First-principles data

When the reaction tBuCOOH → O2CtBu* + H* (by O-H scission, opening one of the surface's Si-O bonds; tBuCOOH = pivalic acid) on methylated a-SiO$_{2}$ slab modeling SiOCH, bearing 2.8 Si-CH$_{3}$ groups and 1.4 OH groups per nm² (1.45 nm² cell, gas at 10 Pa) is calculated with transition-state theory on HSE06-D3(BJ)//r2SCAN+rVV10 (remark: r2SCAN+rVV10 missed its lab check on sticking probabilities; one patch of a glass that a learned potential made; the slab may have a lower form; with estimated vibrations), the log10 of the surface reaction rate constant relative to the adsorbed state, k in s⁻¹, T = 250 °C is 0.6.